AsP3 (Cm) by HSE06 -> calculated lowest direct bandgap 0.44 eV, calculated SOC-corrected band gap 0.44 eV, calculated minimum direct band gap with spin-orbit coupling 0.44 eV
NaCHN$_{4}$·H$_{2}$O (Pmma) by r2SCAN+rVV10 -> calculated lowest direct bandgap 5.05 eV
Se$_{4}$SnSr$_{2}$ (P2$_{1}$/c) by HSE06 -> calculated lowest direct bandgap 1.95 eV, calculated SOC-corrected band gap 1.92 eV, calculated minimum direct band gap with spin-orbit coupling 1.92 eV
H$_{6}$PmRh (R$\bar{3}$m) by HSE06 (remark: 4f levels left out) -> calculated lowest direct bandgap 3.17 eV